Simulation summary

Q: What does MS1 give for cubic PbNbF$_6$ [#225]?
A: The ΔE$_f$ is -2.6 eV per atom.

Q: What does MACE-MPA-0 (machine-learned potential) give for tetragonal Ti$_4$NbCu$_3$ [#123] (remark: doubtful: it relaxed to a cell whose proportions differ from the given one's by over 8%)?
A: The ΔE$_f$ is 0.0 eV per atom.

Q: What does vdW-DF3-opt2 give for tetragonal SrTe$_3$ [#113]?
A: The ΔE$_f$ is -0.8 eV per atom.

Task: estimate the DFT (r2SCAN) result for Co2PtAl4 [R3m] (R3m order with 75% unlike pairs).
Answer: ΔE$_f$ -0.6 eV per atom

Q: What does rVV10 give for C20H18N4 [P-1]?
A: The ΔE$_f$ is -0.1 eV per atom.

Q: What does vdW-DF2 give for Fe2IrAl3 [P4/mmm] (remark: doubtful: it includes the strain energy of another functional's geometry)?
A: The ΔE$_f$ is -0.5 eV per atom.

Task: estimate the hybrid DFT (HSE06) result for tetragonal Ba$_2$CuCd$_4$Al$_3$ [#115] (remark: doubtful: it includes the strain energy of another functional's geometry).
Answer: ΔE$_f$ -0.2 eV per atom

Q: What does WC give for TlIH6 [R-3m]?
A: The ΔE$_f$ is 0.5 eV per atom.